Compound; Space group; Functional; Result
hexagonal Zr3O; P6322, #182; PBEsol, quasi-harmonic to first order; "mean linear CTE (300–1000 K, PBEsol) 8.1 ppm/°C; average linear thermal expansion coefficient at room temperature (PBEsol) 7.2 ppm/°C; GGA-PBEsol mean Grüneisen coefficient at room temperature 1.41"
monoclinic LaB2C4; C2/c, #15; PBEsol, quasi-harmonic to first order; "mean linear CTE (300–1000 K, PBEsol) 4.1 ppm/°C; GGA-PBEsol mean Grüneisen coefficient at room temperature 0.72; PBEsol thermal pressure coefficient at room temperature 1.22 MPa/K"
tetragonal IrNdSi3; I4mm, #107; PBEsol, quasi-harmonic to first order; "mean linear CTE (300–1000 K, PBEsol) 8.9 ppm/°C; average linear thermal expansion coefficient at room temperature (PBEsol) 8.3 ppm/°C; GGA-PBEsol mean Grüneisen coefficient at room temperature 1.56; PBEsol thermal pressure coefficient at room temperature 3.35 MPa/K"
cubic TlEr; Pm-3m, #221; PBEsol, quasi-harmonic to first order; "mean linear CTE (300–1000 K, PBEsol) 17.1 ppm/°C; average linear thermal expansion coefficient at room temperature (PBEsol) 16.8 ppm/°C; GGA-PBEsol mean Grüneisen coefficient at room temperature 1.95; PBEsol thermal pressure coefficient at room temperature 3.20 MPa/K"